DFT results

At the PET-OMat-S (machine-learned potential) level, the magnesium zinc cadmium telluride MgZnCd₃Te₅ (space group #1) shows a B_0 of 36 GPa.

According to r2SCAN meta-GGA, CsTaOCl4 (space group C2) has a mean atomic volume of 27.1 A^3/atom.

At the r2SCAN meta-GGA level, the Ni-Cu-Al compound Ni₂CuAl (space group #47) shows an electron-phonon coupling strength λ of 0.140 and a 300 K electron mean free path of 20.81 nm.

According to MACE-MPA-0+D3(BJ) (machine-learned potential), NaTaOCl₄ (space group #5) (-1.6% biaxial strain in the (100) plane) has a mean atomic volume of 22.2 A^3/atom.

According to SCAN, the Pd-Au-Zn compound Pd₂Au₂Zn (space group #139) has a DOS within ~0.2 eV of E_F of 0.258 states/eV per atom.

At the r2SCAN meta-GGA level, Cs₂Au₆Se₃S (space group #8) shows a lowest optical phonon frequency at Γ (imaginary shown as negative) of 15.97 cm⁻¹.

According to AM05, quaternary Heusler MnCoNiSn (space group #216) (+1% biaxial strain in the (001) plane) has a mean atomic volume of 13.1 A^3/atom.

At the HSE06 hybrid DFT level, Pb₃Zn₂S₃Te₂ (space group #160) (on the lattice of Pb3Cd2S3Te2) shows an average nearest-neighbor distance of 2.789 angstrom and an avg. NN distance at the Zn site (6 neighbors) of 2.890 angstrom.